Simulation summary

Sc₂TiNi₉ (P4/mmm) by DFT (r2SCAN) → (ρλ)_max (worst transport axis) 18.9 ×10⁻¹⁶ Ω m², degree of spin polarization of the current -1 %